Calculated properties

| compound | space group | case | theory | remark | mean electronic relative permittivity | long-wavelength refractive index (mean over directions) |
|---|---|---|---|---|---|---|
| CsRbAuBi | Ama2 | on the lattice of CsKAuBi | r²SCAN | doubtful | 7.281 | 2.698 |
| Li3BrICl | Cc | - | PBEsol+D3(BJ) | - | 2.917 | 1.708 |